First-principles data

Ba₈Y₃BiSb₄O₂₄ (space group Pm3̄m); r²SCAN+rVV10; volume: 15.1 Å³/atom
Bi₂Ge₃Se₆ (space group R3m); r²SCAN+rVV10; formation energy: -0.25 eV/atom
NaLaPdO₃ (space group P1̄), neutral O vacancy; r2SCAN; change of the net moment by a vacancy: 0.00 μB
VNi6Ge (space group P4/mmm), (113) surface; r2SCAN; surface energy: 2.18 J/m2
ErTiSb (space group I4/mmm); r2SCAN; volume: 23.2 Å³/atom
Ti₅VC₄ (space group C2/m), Sn as a dilute alloying solute; r2SCAN; heat of solution of Sn on C's site: 3.98 eV; heat of solution of Sn on C's site at saturation: 4.95 eV; change of volume by one atom of Sn on C's site: 15.7 Å³
(101) ScCoSn surface (space group Pnma); r2SCAN; surface energy: 1.16 J/m2
Ga₃AsTe₃ (space group Cm); HSE06; calculated least direct gap: 0.40 eV; calculated band gap with spin-orbit coupling: 0.31 eV
BiHg8Cd7O16 (space group C2/m); HSE06; calculated band gap: 0.00 eV
ZrZnAl2 (space group P4/mmm), (111) surface; r²SCAN+rVV10; surface energy: 1.90 J/m2
Ta₅Ru (space group C2/m); r²SCAN, Reuss's bound at 300 K; Reuss bulk modulus at 300 K by r2SCAN: 221.5 GPa
NiPdSi₂ (space group P2₁/m), Na in an interstitial position; r2SCAN; voltage for one added Na atom: -2.05 V; volume that one added Na atom takes up: 23.0 Å³; change of the cell's net moment with one Na atom added: 0.00 μB
Hf7TiO16 (space group P1); HSE06; formation energy: -3.54 eV/atom
(010) FeRh₆In₃ surface (space group P2₁/m); RPBE (remark: on (010), C next to Rh, O to Fe and Rh); barrier to splitting gaseous CO2 in RPBE: 0.786 eV; transition-state energy for splitting CO2 in RPBE: 0.79 eV
Na₄Ge₂Se₅ (space group P1̄), neutral Se vacancy, Se-rich; r²SCAN+rVV10; formation energy: 1.61 eV
(001) Cu₂Al₂SeS₃ surface (space group C2); HSE06, as a correction to r²SCAN (remark: from the mean of two faces 0.4 eV apart); electron affinity by HSE06: 3.38 eV; ionisation energy by HSE06 at the most stable face: 6.24 eV
Sb2OS2 (space group P-1); HSE06+D3; magnetic moment: 0.00 μB/atom
(110) In₂Se₂S surface (space group I4₁md); r2SCAN (remark: on (110), next to In and Se); barrier to splitting gaseous H2 in r2SCAN: 0.968 eV; energy of H2's fragments side by side in r2SCAN: 0.15 eV; transition-state energy for splitting H2 in r2SCAN: 0.97 eV
AgZn₃InS₅ (space group C222₁); r2SCAN; shear modulus: 25 GPa; Young's modulus: 67 GPa
(110) LiGe₂N₃ surface (space group Cmc2₁); the study of adsorption in HSE06 (starting from r²SCAN's structures); adsorption energy of NH3 by HSE06: -1.43 eV
V2SiC (space group P63/mmc); r2SCAN; volume: 11.2 Å³/atom
double perovskite Y₂CoMnO₆; r2SCAN; calculated least direct gap: 1.33 eV
LiTi₄N₅ (space group I4/m); r²SCAN, at 300 K with vibrations; volume at 300 K with vibrations by r2SCAN: 9.36 Å³ per atom
In₂Cr₃O₈ (space group C2/m); r2SCAN; bulk modulus: 188 GPa
Ti₂Co₃Sn (space group P3̄m1); r2SCAN; largest atomic moment: 1.43 μB; magnetisation: 0.42 T; size of the spin polarisation at Fermi level: 100 %; lead of parallel spins over the best other order: 24 meV per magnetic atom
Cu2InGaTe2Se2 (space group C2), interstitial Be; r²SCAN+rVV10, against HSE06's band edges; defect's donor level, below the conduction-band bottom: 0.39 eV; defect's deepest level, from the nearer band edge: 0.39 eV
TaNi₃Pt₄ (space group I4/mmm); r2SCAN; mean energy of a set of vacancies: 1.11 eV
BaGe(PO₄)₂ (space group P3̄); r²SCAN+U ΔSCF, scaled to measurement; estimated energy of Ce³⁺'s lowest 4f-5d absorption: 4.29 eV
(011) Zn₂FeV₃O₁₁ surface (space group P1̄); r2SCAN; surface energy: 0.55 J/m2
TiNb₆Mo₃ (space group P2₁/m); r2SCAN; volume: 17.1 Å³/atom
CrNbO₄ (space group I4₁md); r2SCAN; density: 5.33 g/cm³; energy above competing phases: 9 meV/atom; cohesive energy: 6.25 eV/atom
V₂GeC MAX phase; r2SCAN; volume: 11.7 Å³/atom